{"formula": "HZO (HfZrO₄)", "sg": "P2₁", "case": "Y at the Hf position, growth conditions giving the lowest defect formation energy", "xc": "r2SCAN with HSE06 band edges", "charge-state +1 formation energy (EF at the VB maximum) [eV]": 1.44, "charge-state 0 formation energy (EF at the VB maximum) [eV]": 1.92, "charge-state -1 formation energy (EF at the VB maximum) [eV]": 2.74}
{"formula": "Mg6CdZnO8", "sg": "P4/mmm", "case": "Zn on Mg's site, site 1b at 0 0 0.5, in the growth that favours it most", "xc": "r2SCAN with HSE06 band edges", "charge-state 0 formation energy (EF at the VB maximum) [eV]": 0.21}
{"formula": "galena (lead sulfide)", "case": "Tl at the Pb position, growth conditions giving the lowest defect formation energy", "xc": "r2SCAN+rVV10 with HSE06 band edges", "charge-state 0 formation energy (EF at the VB maximum) [eV]": 0.17, "charge-state -1 formation energy (EF at the VB maximum) [eV]": 0.17}
{"formula": "half-Heusler TaCoSn", "sg": "F4̄3m", "case": "Sb at the Sn position, growth conditions giving the lowest defect formation energy", "xc": "r2SCAN with HSE06 band edges", "remark": "further charges may be stable", "charge-state +1 formation energy (EF at the VB maximum) [eV]": -1.28, "charge-state 0 formation energy (EF at the VB maximum) [eV]": 0.23}
{"formula": "Ba₃As₁₄", "sg": "P2₁/c", "case": "Sn at the As position, 4e position (0.34, 0.72, 0.72), grown under conditions most conducive to this defect", "xc": "r2SCAN+rVV10 with HSE06 band edges", "remark": "further charges may be stable", "charge-state +1 formation energy (EF at the VB maximum) [eV]": 1.22, "charge-state 0 formation energy (EF at the VB maximum) [eV]": 0.95, "charge-state -1 formation energy (EF at the VB maximum) [eV]": 1.33}
{"formula": "defect chalcopyrite zinc aluminum telluride", "case": "Te self-interstitial, growth conditions giving the lowest defect formation energy", "xc": "r2SCAN+rVV10 with HSE06 band edges", "charge-state -2 formation energy (EF at the VB maximum) [eV]": 6.88}
{"formula": "orthorhombic strontium hafnate", "sg": "Pnma", "case": "Ce at the Sr position, growth conditions giving the lowest defect formation energy", "xc": "r2SCAN with HSE06 band edges", "remark": "further charges may be stable", "charge-state +2 formation energy (EF at the VB maximum) [eV]": -6.84, "charge-state +1 formation energy (EF at the VB maximum) [eV]": -4.51, "charge-state 0 formation energy (EF at the VB maximum) [eV]": 0.84}
{"formula": "MgCuAs", "sg": "P4/nmm", "case": "vacancy on the Mg sublattice, growth conditions giving the lowest defect formation energy", "xc": "r2SCAN with HSE06 band edges", "charge-state 0 formation energy (EF at the VB maximum) [eV]": 0.04, "charge-state -1 formation energy (EF at the VB maximum) [eV]": 0.05, "charge-state -2 formation energy (EF at the VB maximum) [eV]": 0.07}
{"formula": "BeSiP₂", "sg": "I4̄2d", "case": "P self-interstitial, growth conditions giving the lowest defect formation energy", "xc": "r2SCAN with HSE06 band edges", "remark": "further charges may be stable", "charge-state +3 formation energy (EF at the VB maximum) [eV]": 3.44, "charge-state +2 formation energy (EF at the VB maximum) [eV]": 3.12, "charge-state +1 formation energy (EF at the VB maximum) [eV]": 2.95, "charge-state 0 formation energy (EF at the VB maximum) [eV]": 4.30, "charge-state -1 formation energy (EF at the VB maximum) [eV]": 5.52}
{"formula": "BiSnSbO₆", "sg": "P3̄1c", "case": "antisite Sb on the Sn sublattice, growth conditions giving the lowest defect formation energy", "xc": "r2SCAN with HSE06 band edges", "charge-state +1 formation energy (EF at the VB maximum) [eV]": -2.21, "charge-state -1 formation energy (EF at the VB maximum) [eV]": 3.79}
{"formula": "La₃CuSiSe₇", "sg": "P6₃", "case": "Cr at the Cu position, growth conditions giving the lowest defect formation energy", "xc": "r2SCAN+rVV10 with HSE06 band edges", "charge-state +2 formation energy (EF at the VB maximum) [eV]": -1.42, "charge-state +1 formation energy (EF at the VB maximum) [eV]": -0.45, "charge-state 0 formation energy (EF at the VB maximum) [eV]": 0.91}
{"formula": "tetragonal silicon disulfide", "case": "F at the S position, growth conditions giving the lowest defect formation energy", "xc": "r2SCAN with HSE06 band edges", "charge-state +1 formation energy (EF at the VB maximum) [eV]": -0.39, "charge-state 0 formation energy (EF at the VB maximum) [eV]": 1.65, "charge-state -1 formation energy (EF at the VB maximum) [eV]": 4.65, "charge-state -2 formation energy (EF at the VB maximum) [eV]": 8.89, "charge-state -3 formation energy (EF at the VB maximum) [eV]": 13.35}